Crystal & Symmetry & Method & Remark & Energy of mixing from Fe5Pt4 and Ni5Pt4 in the I4/mmm structure [meV/atom] \\
\hline
Fe2Ni3Pt4 & Fmm2, #42 & MS-B86bl & doubtful: it includes the strain energy of another functional's geometry & -73.60 \\